Computed values

amorphous indium gallium zinc oxide with an atomic ratio of In:Ga:Zn = 10:1:1, O atom (bonded to 2 In and 1 Ga; 3.00 Å from the defect) at an O vacancy (charge +2; the missing O was bonded to 3 In; nearest metals In at 1.9 Å, In at 2.2 Å, In at 2.6 Å, In at 3.5 Å and In at 3.7 Å) | LAK on r2SCAN geometries (remark: such values missed their lab check; a learned potential made the glass; the structure isn't a minimum in HSE06; includes a lasting rearrangement of the glass) | quadrupole coupling C_Q of ¹⁷O 5.62 MHz
dissociative electron ionisation of an isolated CdF molecule into Cd⁺, neutral F and 2 outgoing electrons | CCSD(T)//ωB97X-D3(BJ) (remark: not checked against measurements) | thermochemical threshold energy at 0 K 11.40 eV
TiAl3 (I4/mmm, tetragonal), N at an interstitial site, lowest-energy site, N coordinated by 4 Al and 2 Ti, relative to gas-phase N2 | PBEsol on rescaled r2SCAN geometries (remark: not checked against measurements) | solution energy (without zero-point energy) -1.09 eV | solution energy (with zero-point energy from r2SCAN) -1.08 eV
monoclinic HfO2 (P21/c, monoclinic), Cu incorporated on the Hf sublattice, net magnetization 1 μB (q = 0), 2 μB (q = -1), metastable geometry for q = 0 | DD-r2SCAN (remark: the same atoms are lower as another defect; may be a broken-symmetry spin state; the spin is unsure; such values missed their lab check) | effective phonon energy (charge 0, along the 0/-1 configuration coordinate) 28 meV | relaxation energy (charge -1, from the geometry of charge 0) 1.26 eV | Huang Rhys factor (charge -1, from the geometry of charge 0) 35 | effective phonon energy (charge -1, along the 0/-1 configuration coordinate) 31 meV | emission width at 0 K (electron capture at charge 0) 0.54 eV
substitutional magnesium (Mg_In) with additional hydrogen near the a-Al2O3/a-In3GaZn2O8 heterointerface, a-In3GaZn2O8 side of interface 1, d = 2.4 Å | r2SCAN (remark: one site in one model; this method missed its lab check) | O-H bond length (charge state 0) 0.985 Å | harmonic O-H stretch wavenumber (charge state 0) 3339 cm-1 | anharmonic O-H stretch wavenumber (charge state 0) 3042 cm-1 | harmonic O-D stretch wavenumber (charge state 0) 2431 cm-1 | anharmonic O-D stretch wavenumber (charge state 0) 2275 cm-1
ScF3(100) at its fivefold site, reaction Sc(acac)2* + F* → Sc vacancy + ScF(acac)2(g) at a top Sc atom (originally bonded to 5 F), 1.62 nm² supercell | HSE06-D3(BJ)//r2SCAN+rVV10 (remark: not checked against measurements; a state may be metastable; crowded by its periodic images; the vacancy's form may be peculiar to r2SCAN+rVV10) | desorption energy of the etch product 4.99 eV
InGaZnO4 quenched into the amorphous state at 3 K ps⁻¹, Zn atom (bonded to 4 O; 3.69 Å from the defect) at an O vacancy holding two H (charge +2; as one H on metal and a hydroxyl; the missing O was bonded to 2 In, 1 Ga and 1 Zn; nearest metals Ga at 1.9 Å, Zn at 2.1 Å, In at 2.3 Å, In at 2.5 Å and Zn at 3.3 Å) | LAK on r2SCAN geometries (remark: such values missed their lab check; a learned potential made the glass) | quadrupole coupling C_Q of ⁶⁷Zn -19.9 MHz
gaseous SiF4⁻, doublet, anion of: silicon tetrafluoride | ωB97X-D3(BJ) (remark: the ion is at best metastable) | shortest Si-F distance (center to ligand) 1.641 Å | longest Si-F distance (center to ligand) 1.688 Å | smallest F-Si-F angle 95 degrees | largest F-Si-F angle 165 degrees
rs-ZnO with 16.7 cation% Sr, unstressed, disorder represented by a single Zn40Sr8O48 quasirandom cell | HSE06 on r2SCAN+rVV10 geometries (remark: the same calculation in r2SCAN+rVV10 missed its lab check) | energy relative to the wurtzite phase 223.5 meV per formula unit
amorphous SiO2 with 4.1 OH per nm², surface O atom (bonded to Si, and to Si of the adsorbate; 0.4 Å below the adsorbate-free surface's top heavy atom) beside the adsorbed product of the step O-H* + SiMe3Cl → O-SiMe2Cl* + CH4, coverage 0.69 per nm² | r2SCAN ΔSCF on r2SCAN+rVV10 geometries (remark: its lab check passed, but had no case like this; one small patch, and a learned potential made the glass; the surface is metastable, as it has a lower form; the product may have lower forms) | core-level O 1s binding energy (from the vacuum level of the adsorbate-free surface, calibrated to one measured line) 538.09 eV | core-level O 1s binding-energy shift (relative to the substrate's own line) -0.12 eV | initial-state part of the O 1s shift (relative to the substrate's own line) -0.14 eV | final-state (screening) part of the O 1s shift (relative to the substrate's own line) 0.02 eV
gas-phase DI channel e⁻ + ZnCl2(OH2) → 2e⁻ + ZnCl(OH2)⁺ + Cl | ωB97M-V//ωB97X-D3(BJ) (remark: not checked against measurements) | thermochemical threshold energy at 0 K 11.29 eV
shorted metal-ferroelectric-metal structure of Pca2_1 ZrO2(111) with Ru(0001) as top and bottom electrodes, 4 cation planes thick, hcp Ru strained to fit the film, abrupt single-domain model, polarization counted from cubic fluorite, planes counted from the interface that the polarization points away from | r2SCAN+rVV10 (remark: not checked against measurements) | out-of-plane polar cation-anion offset in cation plane 1 0.18 Å | out-of-plane polar cation-anion offset in cation plane 2 0.20 Å | out-of-plane polar cation-anion offset in cation plane 3 0.19 Å | out-of-plane polar cation-anion offset in cation plane 4 0.24 Å
shorted metal-ferroelectric-metal structure of Pca2_1 ZrO2(001) with Ta(110) as top and bottom electrodes, film thickness 8 cation planes, BCC Ta electrodes strained to the film, sharp interfaces, single domain, cubic fluorite reference for P | r2SCAN+rVV10 (remark: not checked against measurements) | out-of-plane polarization in the film's middle as a share of the bulk's 107 %
the reaction CH3C(CH3)CHC(CH3)CH3* → Hdmpd* + H* on Ru(0001), Hdmpd: 2,4-dimethyl-1,3-pentadiene | harmonic transition-state theory on optB88-vdW//rev-vdW-DF2 (remark: the same calculation in rev-vdW-DF2 missed its lab check on barriers) | log10 of the forward rate constant in s⁻¹ (200 °C) 8.7 | log10 of the forward rate constant in s⁻¹ (300 °C) 9.4 | log10 of the forward rate constant in s⁻¹ (400 °C) 10.0 | log10 of the backward rate constant in s⁻¹ (300 °C, per site at unit coverages) 5.2
reaction SiH2I2* → SiH2I* + I* on Si-terminated PtSi(011) (axes b < a < c) precovered with 3.8 CH2CHCH2 per nm², supercell area of 1.58 nm² | rev-vdW-DF2 (remark: the barrier may be too high, as the path starts above the reactants' lowest state) | Si-I distance in the transition state (breaking bond) 2.72 Å | magnitude of the transition state's imaginary frequency (rigid slab) 212 cm-1 | net Bader charge on the adsorbate in the transition state 0.01 e | zero-point correction to the forward barrier -0.05 eV
vacancy-compensated Mg-doped Pca2₁ HfO2, Mg on 6.25% of cation sites and vacancies on 3.12% of O sites, 0 GPa, one Hf30Mg2O62 quasirandom supercell, spatially uniform +P to −P switching, cross-plane oxygen motion through Pbcm | HSE06 on r2SCAN+rVV10 geometries (remark: not checked against measurements) | switching barrier 191.3 meV per formula unit
a-Ta2O5 slab with 4.7 surface OH per nm², H2O adsorbed on a full inhibitor layer of butanethiol (bound by BuSH + OH* → C4H9S* + H2O; 3.1 per nm²), surface cell area 1.27 nm² | transition-state theory on r2SCAN+rVV10 (remark: this method missed its lab check on layers' densities and losses; one patch of a glass that a learned potential made; the slab has a lower form) | Arrhenius activation energy of molecular desorption (250 °C) 0.84 eV | log10 of the prefactor of molecular desorption in s⁻¹ (250 °C) 16.7 | log10 of the rate constant of molecular desorption in s⁻¹ (150 °C) 6.7 | log10 of the rate constant of molecular desorption in s⁻¹ (250 °C) 8.6 | log10 of the rate constant of molecular desorption in s⁻¹ (350 °C) 9.9 | log10 of the rate constant of molecular desorption in s⁻¹ (450 °C) 10.8
wurtzite GaN with Y on 8.33% of the cation sites, (0001) film at -1% biaxial strain, one quasi-random Ga44Y4N48 cell, uniform polarization reversal through the layered hexagonal structure | LDA (remark: not checked against measurements) | switching barrier 554.6 meV per formula unit | energy of the reversed state relative to the start, with the dopants left in place 0.3 meV per formula unit
substitutional B at a Si dangling-bond site back-bonded to three N atoms near the SiO2/Si3N4 interface, a-Si3N4 side of interface 1, d = 6.8 Å | HSE06 (remark: one site in one model; shallow levels aren't counted) | stable charge with the Fermi level at the VBM of amorphous Si3N4 0.00 e | stable charge with the Fermi level at the CBM of amorphous Si3N4 -2 e
Ni3Sn (Pmmn, orthorhombic), lattice constants a < c < b | r2SCAN + Boltzmann transport with electron-phonon scattering (remark: this method missed its lab check on Hall coefficients for a constant mean free path) | ordinary weak-field Hall coefficient at 295 K (negative if electron-like) (field along a) -0.360 ×10⁻¹⁰ m³/C | ordinary weak-field Hall coefficient at 295 K (negative if electron-like) (field along b) -0.070 ×10⁻¹⁰ m³/C | ordinary weak-field Hall coefficient at 295 K (negative if electron-like) (field along c) 0.873 ×10⁻¹⁰ m³/C | ordinary weak-field Hall coefficient at 295 K (negative if electron-like) (averaged over directions) 0.148 ×10⁻¹⁰ m³/C | phonon-limited Hall mobility at 295 K (from the means over directions) 1.9 cm²/(V s)
cleavage of the Si–O bond by HF in water for the Si(OH)F2-OSi(OH)3 cluster model of SiO2, plus 3 explicit H2O, etchant conc. 1 M, proceeding associatively | LC-ωPBE-D3(BJ)/SMD//B3LYP-D4 (remark: this method missed its lab check; in ωB97M-V/SMD it lies below a neighboring minimum, so is no barrier from that side) | Gibbs energy of the third transition state relative to the separated reactants (Si-O breaks, 25 °C) 34.0 kJ/mol
α-Al2O3 (R-3c, rhombohedral), Be incorporated on the Al sublattice, 1×10²⁰ cm⁻³ defects in the +3 charge state, Be displaced from the lattice site on relaxation, without phonon–carrier scattering | r2SCAN + T-matrix and Boltzmann transport (remark: this method missed its lab check on dopants that give free carriers) | mean phonon-defect scattering rate from the mass change alone (2 THz) 0.030 ns⁻¹ | mean phonon-defect scattering rate from the mass change alone (3 THz) 0.15 ns⁻¹ | mean phonon-defect scattering rate from the mass change alone (4 THz) 0.49 ns⁻¹ | mean phonon-defect scattering rate from the mass change alone (6 THz) 2.8 ns⁻¹ | mean phonon-defect scattering rate from the mass change alone (8 THz) 12 ns⁻¹ | mean phonon-defect scattering rate from the mass change alone (12 THz) 20 ns⁻¹
V_Si on the Rh/Si-terminated (101) surface of MnP-type RhSi, most stable of the surface-atom displacements tried in the original surface cell | r2SCAN (remark: this method missed its lab check on pure metals' adatoms; uses lower magnetic states in which it wasn't relaxed) | migration barrier (along [010]) 0.57 eV | activation energy of diffusion, formation plus migration (along [010], stoichiometric crystal at 300 °C) 1.44 eV
LuAuGe (P63mc), r2SCAN structure | PBEsol + Boltzmann transport with a constant mean free path (remark: the same calculation in r2SCAN missed its lab check; the mean Hall coefficient's sign depends on the scattering that is assumed) | ordinary weak-field Hall coefficient at 295 K (negative if electron-like) (field along a) -65.4 ×10⁻¹⁰ m³/C | ordinary weak-field Hall coefficient at 295 K (negative if electron-like) (field along c) -15.3 ×10⁻¹⁰ m³/C | ordinary weak-field Hall coefficient at 295 K (negative if electron-like) (averaged over directions) -48.7 ×10⁻¹⁰ m³/C